Computed values

aluminum nitride, pair made of a C atom occupying a N lattice site and a Hf atom occupying an Al lattice site (C_N–Hf_Al), charge -1, spin 1/2, about Cs symmetry, nucleus: N with 4 Al at 1.85 to 1.91 Å, 3.6 Å from the atom with the most spin / HSE / smallest-magnitude principal value of the ¹⁴N hyperfine tensor: 36.5 MHz / principal component of A(¹⁴N) with the second-largest magnitude: 36.7 MHz / principal ¹⁴N hyperfine coupling constant of largest magnitude: 43.7 MHz / core spin-polarisation contribution to the ¹⁴N Fermi contact term: -1.57 MHz
monoclinic hafnium oxide, pair made of a N atom occupying an O lattice site and a Sn atom occupying a Hf lattice site (N_O–Sn_Hf), charge 0, spin 1/2, on the O site with 3 Hf at a mean 2.08 Å, about C1 symmetry, nucleus: N with 1 Sn at 2.06 Å and 2 Hf at 2.16 to 2.19 Å, part of the defect and with the most spin / HSE (remark: this charge is never the stable one) / smallest-magnitude principal value of the ¹⁴N hyperfine tensor: -15.8 MHz / principal component of A(¹⁴N) with the second-largest magnitude: -16.7 MHz / principal ¹⁴N hyperfine coupling constant of largest magnitude: 99.2 MHz / core spin-polarisation contribution to the ¹⁴N Fermi contact term: -39.1 MHz
BN (space group F-43m), C on B's site next to Si on B's site, charge +1, spin 1/2, about Cs symmetry, nucleus: N with 2 B at 1.49 Å and 1 Si at 1.63 Å, 2.07 Å from the atom with the most spin / HSE (remark: this charge is never the stable one) / smallest-magnitude principal value of the ¹⁴N hyperfine tensor: 60.1 MHz / principal component of A(¹⁴N) with the second-largest magnitude: 60.2 MHz / principal ¹⁴N hyperfine coupling constant of largest magnitude: 83.3 MHz / core spin-polarisation contribution to the ¹⁴N Fermi contact term: -6.50 MHz
gallium nitride, pair made of an As atom occupying a N lattice site and a Fe atom occupying a Ga lattice site (As_N–Fe_Ga), charge 0, spin 5/2, about C3v symmetry, nucleus: N with 3 Ga at 1.94 Å and 1 Fe at 1.95 Å, 1.95 Å from the atom with the most spin, mean of 3 alike / HSE / smallest-magnitude principal value of the ¹⁴N hyperfine tensor: 3.47 MHz / principal component of A(¹⁴N) with the second-largest magnitude: 3.58 MHz / principal ¹⁴N hyperfine coupling constant of largest magnitude: 6.21 MHz / core spin-polarisation contribution to the ¹⁴N Fermi contact term: -1.52 MHz